{"compound": "trigonal Ge4SiC", "space_group": "P3m1", "method": "GAM", "density of states within about 0.2 eV of the Fermi energy [states/eV per atom]": 0.083}
{"compound": "bcc W", "system": "uniaxial [110] strain of -0.5%", "method": "HSEsol", "density of states within about 0.2 eV of the Fermi energy [states/eV per atom]": 0.291, "mean Fermi speed [10⁵ m/s]": 10.16}
{"compound": "Nb5Pb", "space_group": "Cmmm", "system": "+3.6% shear strain between [001] and [100]", "method": "OFR2", "density of states within about 0.2 eV of the Fermi energy [states/eV per atom]": 0.841}
{"compound": "orthorhombic WMoIrCu intermetallic", "space_group": "Pmm2", "system": "20 GPa", "method": "DFT-LDA", "density of states within about 0.2 eV of the Fermi energy [states/eV per atom]": 0.640, "mean Fermi speed [10⁵ m/s]": 4.294}